First-principles data

Q: What does LAK on r2SCAN geometries give for an O atom (bonded to 2 In and 1 Ga; 3.55 Å from the defect) at interstitial H (charge -1; as a hydroxyl; nearest metals Ga at 2.4 Å, Zn at 2.5 Å, Zn at 2.9 Å, Zn at 2.9 Å and Ga at 3.1 Å) in amorphous InGaZnO4 generated with a cooling rate of 3 K/ps (remark: such values missed their lab check; a learned potential made the glass; metals trap two of the electrons, and in HSE06 such forms are almost never as stable as charge +1)?
A: The quadrupole coupling C_Q of ¹⁷O is 4.01 MHz.